DFT results

## (112)-oriented ordered InAs₀.₅P₀.₅ surface [P-4m2]
r2SCAN results
valence band maximum below the vacuum level: 5.23 eV

## Ag5Au4Zn2 [P2/m], (101) surface
r2SCAN results
vacuum work function: 4.60 eV